r2SCAN+D3(BJ) gives a (10-10)-oriented surface of InPdTi (P6₃/mmc, no. 194) (4.0 Å thin film) a surface energy of 1.9 J/m2.

MACE-MPA-0 (machine-learned potential) predicts that a (100)-oriented surface of CdK₂S₄Sn (C2, no. 5) (7.1 Å thin film) has a surface energy of 0.2 J/m2.

r2SCAN predicts that a (110)-oriented surface of BrCl₄Na₅ (C2/m, no. 12) (11.4 Å thin film) has a surface energy of 0.4 J/m2.

PET-MAD-S 1.6 (machine-learned potential) predicts that a (10-10)-oriented surface of HfNb₂Ta₂ (R-3m, no. 166) (10.9 Å thin film) has a surface energy of 2.5 J/m2.